[B2GP-PLYP-D3(BJ)//ωB97X-D3(BJ)] the gas-phase dissociative electron attachment e⁻ + Ru(CO)2(PH3) → Ru(CO)(PH3)⁻ + CO (remark: not checked against measurements): thermochemical threshold energy at 0 K = 0.99 eV
[ωB97M-V//ωB97X-D3(BJ)] polar dissociation of an isolated Co(CO)(NO) molecule to Co(CO)⁺ and NO⁻ by electron impact (remark: not checked against measurements; unsure, as CCSD(T) disagrees; spin-contaminated): thermochemical threshold energy at 0 K = 8.40 eV
[ωB97M-V//ωB97X-D3(BJ)] process AlHI2(g) + e⁻ → AlI2(g) + H⁺(g) + 2e⁻ (remark: not checked against measurements): thermochemical threshold energy at 0 K = 16.88 eV
[ωB97M-V//ωB97X-D3(BJ)] the gas-phase ion-pair formation e⁻ + GeCl2(OH) → GeCl(OH)⁺ + Cl⁻ + e⁻ (remark: not checked against measurements): thermochemical threshold energy at 0 K = 8.18 eV
[ωB97M-V//ωB97X-D3(BJ)] the gas-phase dissociative ionization e⁻ + ReO2(OMe) → ReO(OMe)⁺ + O + 2 e⁻ (remark: not checked against measurements): thermochemical threshold energy at 0 K = 14.96 eV
[B2GP-PLYP-D3(BJ)//ωB97X-D3(BJ)] gas-phase dissociative electron attachment e⁻ + cyclohexanone → C6H9O⁻ (SMILES O=C1[CH]CCCC1) + H (remark: not checked against measurements): thermochemical threshold energy at 0 K = 2.31 eV
[B2GP-PLYP-D3(BJ)//ωB97X-D3(BJ)] the gas-phase dissociative electron attachment e⁻ + Ir(CO)(NO) → Ir(CO) + NO⁻ (remark: not checked against measurements): thermochemical threshold energy at 0 K = 2.95 eV
[r2SCAN-D4//ωB97X-D3(BJ)] gas-phase DEA reaction NbOF + e⁻ → NbO⁻ + F (remark: not checked against measurements): thermochemical threshold energy at 0 K = 4.98 eV
[B2GP-PLYP-D3(BJ)//ωB97X-D3(BJ)] the gas-phase dissociative ionization e⁻ + Ga(iPr)2 → Ga(iPr)⁺ + iPr + 2 e⁻ (remark: not checked against measurements): thermochemical threshold energy at 0 K = 8.09 eV
[r2SCAN-D4//ωB97X-D3(BJ)] Cl-atom loss on electron ionization of gaseous SiCl3(NCO) (products: SiCl2(NCO)⁺ + Cl + 2 e⁻) (remark: not checked against measurements): thermochemical threshold energy at 0 K = 12.37 eV
[r2SCAN-D4//ωB97X-D3(BJ)] DEA reaction of an isolated Pt(CO) molecule yielding Pt⁻ and neutral CO (remark: not checked against measurements; includes a large, rough spin-orbit shift): thermochemical threshold energy at 0 K = 1.25 eV
[r2SCAN-D4//ωB97X-D3(BJ)] gas-phase dissociative electron attachment e⁻ + SiCl(NMe2)2 → SiCl(NMe2)⁻ + NMe2 (remark: not checked against measurements): thermochemical threshold energy at 0 K = 1.60 eV
[r2SCAN-D4//ωB97X-D3(BJ)] dissociative electron attachment to gas-phase Pd(CO)3 producing Pd(CO)2⁻ and CO (remark: not checked against measurements): thermochemical threshold energy at 0 K = 0.13 eV
[PBE0-D3(BJ)//ωB97X-D3(BJ)] gas-phase dissociative electron attachment e⁻ + Ga(CH2tBu)Cl2 → Ga(CH2tBu)Cl + Cl⁻ (remark: not checked against measurements): thermochemical threshold energy at 0 K = 0.78 eV
[CCSD(T)//ωB97X-D3(BJ)] gas-phase dissociative ionization e⁻ + Se(OMe) → Se + OCH3⁺ (rearranged) + 2 e⁻ (remark: not checked against measurements): thermochemical threshold energy at 0 K = 9.51 eV
[PBE0-D3(BJ)//ωB97X-D3(BJ)] the gas-phase dissociative electron attachment e⁻ + SnCl4(py) → SnCl4⁻ + pyridine, py: pyridine (remark: not checked against measurements): thermochemical threshold energy at 0 K = -1.83 eV
[B2GP-PLYP-D3(BJ)//ωB97X-D3(BJ)] gas-phase dissociative electron attachment e⁻ + GaCl3(NMe3) → GaCl2(NMe3)⁻ + Cl (remark: not checked against measurements): thermochemical threshold energy at 0 K = 2.40 eV
[PBE0-D3(BJ)//ωB97X-D3(BJ)] gas-phase electron-impact dissociative ionization e + SiF2(NH2)2 → SiF2(NH2)⁺ + NH2 + 2e (remark: not checked against measurements): thermochemical threshold energy at 0 K = 12.49 eV
[B2GP-PLYP-D3(BJ)//ωB97X-D3(BJ)] gas-phase dissociative electron attachment e⁻ + SbCl2(OMe) → SbCl2⁻ + OCH3 (remark: not checked against measurements; a ground state's spin is unsure): thermochemical threshold energy at 0 K = 1.33 eV
[PBE0-D3(BJ)//ωB97X-D3(BJ)] gas-phase dissociative electron attachment e⁻ + Zn(tBu)2 → Zn(tBu) + tBu⁻ (remark: not checked against measurements): thermochemical threshold energy at 0 K = 2.42 eV
[ωB97M-V//ωB97X-D3(BJ)] the gas-phase ion-pair formation e⁻ + ZnH(OiPr) → ZnH⁻ + OiPr⁺ (rearranged) + e⁻ (remark: not checked against measurements; unsure, as CCSD(T) disagrees): thermochemical threshold energy at 0 K = 8.50 eV
[PBE0-D3(BJ)//ωB97X-D3(BJ)] Cl-atom loss on electron ionization of gaseous AlClBr (products: AlBr⁺ + Cl + 2 e⁻) (remark: not checked against measurements): thermochemical threshold energy at 0 K = 12.08 eV
[B2GP-PLYP-D3(BJ)//ωB97X-D3(BJ)] gas-phase dissociative ionization e⁻ + Si(OH)2(OMe) → Si(OH)2⁺ + OCH3 + 2 e⁻ (remark: not checked against measurements): thermochemical threshold energy at 0 K = 11.88 eV
[PBE0-D3(BJ)//ωB97X-D3(BJ)] the gas-phase dissociative ionization e⁻ + MoHF4 → MoHF3 + F⁺ + 2 e⁻ (remark: not checked against measurements): thermochemical threshold energy at 0 K = 21.18 eV